First-principles data

r2SCAN-D4//ωB97X-D3(BJ) gives the gas-phase dissociative electron attachment e⁻ + MnCl(CO)3 → Mn(CO)3 + Cl⁻ (remark: not checked against measurements; the double hybrid and the other functionals disagree) a minimum energy thermochemically required for the reaction at 0 K of 0.79 eV.
DD-r2SCAN gives K on the Ga site (KGa) in GaN (M_tot = 0 μ_B at q = +2, M_tot = 1 μ_B at q = +1) (remark: the spin is unsure; may be a broken-symmetry spin state) a (+/2+) double donor level above the valence band of 0.60 eV and a (+/2+) double donor level below the conduction band of 3.09 eV.
PBEsol on r2SCAN geometries predicts that 1/2[1-10](111) slip in AlSb (F-43m) (on the shuffle plane) (remark: not checked against measurements) has an unstable stacking energy, atoms relaxed only perpendicular to the fault plane of 817 mJ/m².
r2SCAN+rVV10//PBE0-D3(BJ) predicts that the gas-phase reaction Co(tmeda)Cl2 → Co(CH3N(CH2)CH2CH2N(CH3)CH3)Cl + HCl (tmeda: tetramethylethylenediamine) (remark: not checked against measurements; a ground state's spin is unsure) has a molar reaction enthalpy at 298 K of 253.3 kJ/mol.
DFT (r2SCAN) gives an O atom (neighbours Ga at 1.93 Å (which has 4 O), Ga at 2.02 Å (4 O), Zn at 2.07 Å (5 O), In at 2.30 Å (5 O); 2.9 Å from the defect) at an O vacancy (charge +2; the missing O was bonded to 2 Ga and 1 Zn; nearest metals Zn at 2.2 Å, Ga at 2.3 Å, Ga at 2.6 Å, Zn at 3.3 Å and Zn at 3.5 Å) in amorphous phase of In-Ga-Zn-O with 1:2:1 cation stoichiometry (remark: not checked against measurements; a learned potential made the glass; without the cell's charged background, about 0.2 eV higher per unit of positive charge; with the core hole its sign may differ) an O 1s binding energy shift without final-state effects, relative to the O average in the defect-free film of 0.87 eV and an initial-state ΔBE(O 1s) vs. the same atom without the defect of 1.08 eV.
harmonic transition-state theory on RPBE//rev-vdW-DF2 gives the reaction HCOOH* → HCO* + OH* on Ru(0001) precovered with 1.9 (EtCp) per nm² (surface cell area 1.59 nm²) (remark: any barrier to entering the layer is left out) a log10 of the reactive sticking probability at 300 °C, assuming no blocking by the layer of -10.2.
transition-state theory on r2SCAN+rVV10 (no better than guessing on published processes) gives the initial uptake of tricarbonyl(trimethylenemethane)ruthenium after the inhibitor ethanol (100 Pa; a full layer wherever it stays) on clean Co(0001) vs. amorphous SiO2 with 4.1 OH/nm² (precursor partial pressure 10 Pa) (remark: this method missed its lab check on sticking probabilities; first steps on ideal surfaces, not a film's selectivity; one patch of a glass that a learned potential made; the reference surface relaxed to a lower form; the slab has a lower form; this approach missed its lab check on selectivity; uptake on Co(0001) is rough) a log10 of the uptake rate ratio of Co(0001) to SiO2 at 150 °C of -8.6.
TASK on r2SCAN+rVV10 geometries predicts that hexagonal 2H-MoSe2 (P63/mmc) with Se sites 1% occupied by As (3.2×10²⁰ dopants/cm³) (non-SOC calculation, bulk layered phase, ordered array of charge-neutral dopants, undoped lattice constants from r2SCAN+rVV10) (remark: the same calculation in HSE06 missed its lab check) has a c-axis optical mass m*_opt (undoped host, rigid bands, same hole concentration) of 1.13 m_0 and a Drude optical mass transverse to c for the rigid valence bands of the undoped host with the same number of holes of 0.826 m_0.
DFT-PBEsol gives h-BN-like bulk Al0.75Sc0.25N (layers kept flat) with 6.25% of the cations replaced by Mg and 2.08% of the N atoms removed for charge compensation (σ = 0, single SQS configuration, Al33Sc12Mg3N47) (remark: the same calculation in HSE06 missed its lab check) a computed bandgap (counting any defect levels) of 0.57 eV.
RPBE gives Ge (Fd-3m) (pure shear stress on the (111) plane in the [11-2] direction) (remark: the same calculation in r2SCAN missed its lab check) an ideal shear strength (ISS) taken as the first peak in true stress of 4.96 GPa.
B3LYP-D4/C-PCM gives the first transition state in the aqueous cleavage of the B-O bond of B(OH)2-OSi(OH)3 (a cluster model of borosilicate glass) by OH⁻ (3 further explicit waters, etchant at 1 mol/L, associative path; at this point: B-O forms and H transfer) a B–O_LG distance (LG: leaving group) of 1.406 Å, a magnitude of the imaginary frequency ν‡ of 251 cm^-1, a B···O distance for the bond being formed of 1.895 Å and an attack angle relative to the bond to the leaving group of 101 deg.
DFT (r2SCAN) gives Li on the Hf site (LiHf) in monoclinic HfO2 (P21/c) (remark: this charge state isn't settled) a distance between Li and its nearest neighbor O in the +1 charge state of 1.91 Å, a Li off-site displacement, q = +1 of 0.80 Å, a distance between Li and its nearest neighbor O in the -2 charge state of 1.96 Å and a Li off-site displacement, q = -2 of 0.29 Å.